DFT results

DFT-PBEsol run on Rb2GeClBr3 [Immm, no. 71] finished: computed largest eigenvalue gap in the neighborhood of the Fermi level = 1.044 eV, computed energy separation between the highest filled and lowest empty states = 1.044 eV
DFT-PBEsol run on pyrite iridium oxide finished: N(E) within ~0.4 eV of E_F = 0.607 states/eV per atom